Compound, Symmetry, Functional, ΔH_f [eV atom⁻¹]
ordered Zr0.75Ti0.25Mn2, P3m1, r2SCAN, -0.15
TmPaTc2, Fm-3m, r2SCAN, -0.25
Ag16In7SbB8S32, I-4, HSEsol, -0.41
Y3MgZn4, R-3m, r2SCAN, -0.35
Ag8Au(BC4N4)7(CN)4, Cm, r2SCAN, 0.35
Rh2AgZn3, Cmmm, r2SCAN+rVV10, -0.37
CaAs, P-62m, r2SCAN+rVV10, -1.29
Cu2BeGeSe4, I-4, r2SCAN, -0.46
La2MgCrO6, P-1, r2SCAN, -3.21
Zr3VFe8, R3m, r2SCAN, -0.14
InGa32Al15O72, P3, r2SCAN, -2.44
LiMg26Se27, Fm-3m, B3LYP, -1.43
Y6O, Pnma, r2SCAN, -0.85
Na3AlSe3, P21/c, r2SCAN+rVV10, -1.28
Gd4Si3S12, P2_1/c, r2SCAN, -1.62
VIn31P32, P-43m, r2SCAN+rVV10, -0.35